Computed values

With PET-OMat-S (machine-learned potential), we obtain for Fe$_4$CoGa$_2$ (R-3m, No. 166) a lowest zone-center optical phonon frequency (negative if imaginary) of 136.3 cm⁻¹. Calculations on In substituting for Sr in tetragonal SrHfO3 (I4/mcm) (1 in 8) with DFT (PBEsol) yield a cell spin magnetic moment of 1 μ_B and a maximum local spin moment of 0.282 μ_B.